DFT results

formula; space group; functional; remark; calculated energy gap [eV]; measured
Ra3GaN3; P4/mmm; DFT (r2SCAN); without spin-orbit coupling; 0.1; -
DyOF; P4/nmm; DFT (r2SCAN); 4f levels left out; 5.5; -
BeAu2O3(OH)F; P2_1/m; hybrid DFT (HSE06); -; 3.0; -
corundum-type Ti2O3; R-3c; hybrid DFT (HSE06); -; 1.7; band gap = 0.1 eV
RbTaTeO6; Imma; hybrid DFT (HSE06); -; 4.2; -
Be8BCl3F16; P6/m; hybrid DFT (HSE06); -; 6.3; -
GaAl3B5; P-3m1; DFT (r2SCAN); -; 0.0; -
CaSnTe2; P4/mmm; HSE06+D3; -; 0.4; -